B3LYP-D4/C-PCM with no outer waters run on [Y(C2O4)(H2O)7]⁺ in aqueous solution, tricapped trigonal prismatic, singlet, ligand bound by 2 carboxyl O; ligand, in any protonation state: oxalate finished: shortest Y–O(carboxyl) bond length = 2.332 Å, maximum bond length d(Y–O) to the ligand's carboxyl oxygen = 2.364 Å, shortest bond distance between yttrium and an aqua ligand = 2.434 Å, longest Y–water bond distance = 2.521 Å